Calculated properties

amorphous InGaZnO4 (cooled at 3 K/ps), O atom (neighbours Ga at 1.83 Å (which has 4 O), Zn at 1.94 Å (4 O), In at 2.14 Å (5 O); H at 2.25 Å; 2.25 Å from the defect) at interstitial H (charge 0; as H on metal; nearest metals Zn at 1.7 Å, Ga at 2.1 Å, Zn at 2.8 Å, Ga at 3.2 Å and In at 3.4 Å) by r2SCAN (remark: a learned potential made the glass; this form is never the stable one in HSE06) -> contact hyperfine parameter for O-17 -77.0 MHz, oxygen-17 principal hyperfine parameter A of smallest magnitude -54.0 MHz, principal value of A(¹⁷O) with the second-largest magnitude -54.0 MHz, ¹⁷O hyperfine coupling Azz (largest-magnitude principal value) -123 MHz
amorphous GaZnO_x (Ga/Zn = 5/1), O atom (neighbours Ga at 1.84 Å (which has 4 O), Ga at 1.91 Å (3 O), Ga at 2.00 Å (5 O); 3.38 Å from the defect) at an O vacancy holding one H (charge 0; as H on metal; the missing O was bonded to 3 Ga; nearest metals Ga at 1.8 Å, Ga at 2.0 Å, Ga at 2.1 Å, Ga at 3.2 Å and Ga at 3.4 Å) by LAK on r²SCAN geometries (remark: not checked against measurements; a learned potential made the glass; it may ionize in a larger cell; this form is never the stable one in HSE06) -> contact hyperfine parameter for O-17 -71.0 MHz, oxygen-17 principal hyperfine parameter A of smallest magnitude -61.9 MHz, principal value of A(¹⁷O) with the second-largest magnitude -62.6 MHz, ¹⁷O hyperfine coupling Azz (largest-magnitude principal value) -88.5 MHz
amorphous InZnO_x (In/Zn = 1/2), O atom (neighbours Zn at 1.92 Å (which has 4 O), In at 2.20 Å (6 O), In at 2.28 Å (6 O), In at 2.31 Å (6 O); H at 2.24 Å; 2.24 Å from the defect) at interstitial H (charge 0; as H on metal; nearest metals Zn at 1.7 Å, Zn at 1.8 Å, In at 2.3 Å, In at 2.7 Å and Zn at 3.5 Å) by r2SCAN (remark: a learned potential made the glass; this form is never the stable one in HSE06) -> contact hyperfine parameter for O-17 -43.5 MHz, oxygen-17 principal hyperfine parameter A of smallest magnitude -21.1 MHz, principal value of A(¹⁷O) with the second-largest magnitude -21.2 MHz, ¹⁷O hyperfine coupling Azz (largest-magnitude principal value) -88.2 MHz
amorphous In-Ga-Zn oxide (In:Ga:Zn = 1:1:2), O atom (neighbours Ga at 1.84 Å (which has 4 O), Zn at 1.86 Å (3 O), Zn at 1.95 Å (4 O); 3.68 Å from the defect) at an O vacancy holding one H (charge 0; as H on metal; the missing O was bonded to 1 In, 1 Ga and 2 Zn; nearest metals Ga at 1.8 Å, Zn at 2.3 Å, In at 2.5 Å, Zn at 2.5 Å and Ga at 3.4 Å) by HSE06 on r²SCAN geometries (remark: not checked against measurements; a learned potential made the glass; this form is never the stable one in HSE06) -> contact hyperfine parameter for O-17 -37.4 MHz, oxygen-17 principal hyperfine parameter A of smallest magnitude -23.4 MHz, principal value of A(¹⁷O) with the second-largest magnitude -23.6 MHz, ¹⁷O hyperfine coupling Azz (largest-magnitude principal value) -65.2 MHz
amorphous InGaZnO_x (In/Ga/Zn molar ratio 3/2/1), O atom (neighbours Ga at 1.80 Å (which has 4 O), Ga at 1.84 Å (3 O), Zn at 1.97 Å (4 O); 3.05 Å from the defect) at an O vacancy (charge +1; the missing O was bonded to 1 In, 1 Ga and 1 Zn; nearest metals Ga at 1.9 Å, Zn at 2.5 Å, In at 2.6 Å, In at 3.1 Å and Ga at 3.4 Å) by r2SCAN (remark: not checked against measurements; a learned potential made the glass; it may ionize in a larger cell; this form is never the stable one in HSE06) -> contact hyperfine parameter for O-17 -41.9 MHz, oxygen-17 principal hyperfine parameter A of smallest magnitude -33.8 MHz, principal value of A(¹⁷O) with the second-largest magnitude -34.1 MHz, ¹⁷O hyperfine coupling Azz (largest-magnitude principal value) -57.9 MHz
amorphous InGaO_x (In/Ga = 1/2), O atom (neighbours Ga at 1.82 Å (which has 4 O), Ga at 1.88 Å (4 O), In at 2.15 Å (4 O); 2.83 Å from the defect) at an O vacancy (charge +1; the missing O was bonded to 1 In and 3 Ga; nearest metals Ga at 2.1 Å, In at 2.1 Å, Ga at 2.2 Å, Ga at 2.4 Å and Ga at 3.2 Å) by HSE06 on r²SCAN geometries (remark: not checked against measurements; a learned potential made the glass; it may ionize in a larger cell; this form is never the stable one in HSE06) -> contact hyperfine parameter for O-17 -106 MHz, oxygen-17 principal hyperfine parameter A of smallest magnitude -96.0 MHz, principal value of A(¹⁷O) with the second-largest magnitude -96.0 MHz, ¹⁷O hyperfine coupling Azz (largest-magnitude principal value) -126 MHz
amorphous GaZnO_x (Ga/Zn = 1/5), O atom (neighbours Ga at 1.88 Å (which has 4 O), Ga at 1.89 Å (4 O), Zn at 2.06 Å (3 O), Zn at 2.31 Å (4 O); 3.66 Å from the defect) at an O vacancy holding one H (charge 0; as H on metal; the missing O was bonded to 1 Ga and 3 Zn; nearest metals Ga at 1.6 Å, Zn at 2.0 Å, Zn at 2.1 Å, Zn at 2.8 Å and Ga at 3.2 Å) by HSE06 on r²SCAN geometries (remark: not checked against measurements; a learned potential made the glass; this form is never the stable one in HSE06) -> contact hyperfine parameter for O-17 -45.7 MHz, oxygen-17 principal hyperfine parameter A of smallest magnitude -40.0 MHz, principal value of A(¹⁷O) with the second-largest magnitude -40.2 MHz, ¹⁷O hyperfine coupling Azz (largest-magnitude principal value) -56.9 MHz
Ga2O3 (amorphous), O atom (neighbours Ga at 1.82 Å (which has 4 O), Ga at 1.91 Å (4 O), Ga at 2.05 Å (5 O); 1.87 Å from the defect) at an O vacancy (charge +1; the missing O was bonded to 3 Ga; nearest metals Ga at 1.7 Å, Ga at 2.0 Å, Ga at 2.3 Å, Ga at 3.3 Å and Ga at 3.3 Å) by HSE06 on r²SCAN geometries (remark: not checked against measurements; a learned potential made the glass; this form is never the stable one in HSE06) -> contact hyperfine parameter for O-17 -57.0 MHz, oxygen-17 principal hyperfine parameter A of smallest magnitude -45.9 MHz, principal value of A(¹⁷O) with the second-largest magnitude -46.1 MHz, ¹⁷O hyperfine coupling Azz (largest-magnitude principal value) -79.0 MHz
amorphous InGaZnO_x (In/Ga/Zn molar ratio 1/3/2), O atom (neighbours Ga at 1.90 Å (which has 3 O), Ga at 1.93 Å (4 O), Zn at 2.11 Å (4 O), Ga at 2.21 Å (5 O); 2.8 Å from the defect) at an O vacancy (charge +1; the missing O was bonded to 1 Ga and 3 Zn; nearest metals Zn at 1.4 Å, Ga at 1.6 Å, Ga at 3.2 Å, Zn at 3.2 Å and Ga at 3.6 Å) by HSE06 on r²SCAN geometries (remark: not checked against measurements; a learned potential made the glass; this form is never the stable one in HSE06) -> contact hyperfine parameter for O-17 -36.7 MHz, oxygen-17 principal hyperfine parameter A of smallest magnitude -26.8 MHz, principal value of A(¹⁷O) with the second-largest magnitude -26.9 MHz, ¹⁷O hyperfine coupling Azz (largest-magnitude principal value) -56.3 MHz
amorphous GaZnO_x (Ga/Zn = 1/1), O atom (neighbours Ga at 1.82 Å (which has 3 O), Ga at 1.83 Å (4 O), Zn at 1.96 Å (4 O); 3.1 Å from the defect) at an O vacancy (charge +1; the missing O was bonded to 2 Ga and 1 Zn; nearest metals Ga at 1.9 Å, Ga at 1.9 Å, Ga at 3.5 Å, Ga at 3.6 Å and Zn at 3.6 Å) by HSE06 on r²SCAN geometries (remark: not checked against measurements; a learned potential made the glass; the structure isn't a minimum in HSE06; this form is never the stable one in HSE06) -> contact hyperfine parameter for O-17 -34.5 MHz, oxygen-17 principal hyperfine parameter A of smallest magnitude -23.7 MHz, principal value of A(¹⁷O) with the second-largest magnitude -24.3 MHz, ¹⁷O hyperfine coupling Azz (largest-magnitude principal value) -55.4 MHz
amorphous InGaZnO_x (In/Ga/Zn molar ratio 1/4/1), O atom (neighbours Ga at 1.85 Å (which has 4 O), Zn at 1.93 Å (3 O), Ga at 2.01 Å (4 O); 2.54 Å from the defect) at an O vacancy holding one H (charge 0; as H on metal; the missing O was bonded to 2 Ga and 1 Zn; nearest metals Ga at 1.8 Å, Ga at 2.0 Å, Zn at 2.1 Å, Ga at 2.9 Å and Ga at 3.6 Å) by LAK on r²SCAN geometries (remark: not checked against measurements; a learned potential made the glass; it may ionize in a larger cell; this form is never the stable one in HSE06) -> contact hyperfine parameter for O-17 -109 MHz, oxygen-17 principal hyperfine parameter A of smallest magnitude -103 MHz, principal value of A(¹⁷O) with the second-largest magnitude -103 MHz, ¹⁷O hyperfine coupling Azz (largest-magnitude principal value) -121 MHz
amorphous GaZnO_x (Ga/Zn = 1/2), O atom (neighbours Ga at 1.84 Å (which has 3 O), Zn at 1.88 Å (4 O), Zn at 1.88 Å (4 O); 3.22 Å from the defect) at an O vacancy holding one H (charge 0; as H on metal; the missing O was bonded to 3 Ga; nearest metals Ga at 1.7 Å, Ga at 1.9 Å, Ga at 2.1 Å, Zn at 2.6 Å and Zn at 3.4 Å) by r2SCAN (remark: not checked against measurements; a learned potential made the glass; it may ionize in a larger cell; this form is never the stable one in HSE06) -> contact hyperfine parameter for O-17 -49.7 MHz, oxygen-17 principal hyperfine parameter A of smallest magnitude -38.1 MHz, principal value of A(¹⁷O) with the second-largest magnitude -38.3 MHz, ¹⁷O hyperfine coupling Azz (largest-magnitude principal value) -72.6 MHz